Simulation summary

compound, symmetry, system, method, result
Li2Mg, Cmcm, "point defect Sn_Mg, sublattice concentration 1/12", GGA-PBE, DOS within ~0.4 eV of E_F 0.446 states/eV per atom
MoRu2IrO8, Pm, -, DFT-LDA, DOS within ~0.4 eV of E_F 0.630 states/eV per atom; spin polarization near E_F 3.64 %; maximum local spin moment 0.120 Bohr magnetons
ω-WB2, -, "point defect Ta_W, Ta doping level: 25%", MS2, DOS within ~0.4 eV of E_F 0.264 states/eV per atom
rock-salt ZrN, Fm-3m, -, DFT-LDA, DOS within ~0.4 eV of E_F 0.330 states/eV per atom
Pt2CdSn, P-6m2, "neutral point defect V_Sn, 32 atoms per supercell", GGA-PBE, DOS within ~0.4 eV of E_F 0.349 states/eV per atom
Zr3CN, R3c, "neutral point defect O_i, 30 atoms per supercell", GGA-PBE, DOS within ~0.4 eV of E_F 0.512 states/eV per atom
Ni5Al3, Cmmm, "Cu substituting for Ni (next to 6 Al and 7 Ni), under -2% of biaxial strain in the (001) plane ({110} on the underlying tetragonal axes), 20% Cu", GGA-PBEsol, DOS within ~0.4 eV of E_F 0.473 states/eV per atom
NbW2CN2, P-6m2, "point defect Bi_W, biaxially strained by -2.4% in the ordered crystal's own (0001) plane, 1 out of 8", GGA-PBEsol, DOS within ~0.4 eV of E_F 0.296 states/eV per atom
AlB2-type YB2, -, -, DFT-LDA, DOS within ~0.4 eV of E_F 0.346 states/eV per atom
PdPtGe2, Pmc21, -, LDA (VWN), DOS within ~0.4 eV of E_F 0.286 states/eV per atom
TaSiC2, P63mc, "point defect N_C (next to 3 Si and 1 Ta), N doping level: 6.25%", GGA-PBEsol, DOS within ~0.4 eV of E_F 0.393 states/eV per atom
LiCuBi2O6, R32, -, WC, DOS within ~0.4 eV of E_F 0.335 states/eV per atom; mixing energy relative to LiBiO3 and CuBiO3 in the R-3c structure -4.368 meV per atom